1. N2 on the bare (10-10) surface of wurtzite ZnO, molecular adsorption, coverage 0.75 nm⁻²: r²SCAN+rVV10 shortest adsorbate–surface N–Zn distance 2.32 Å, largest Δr(N–N) upon adsorption 0.000 Å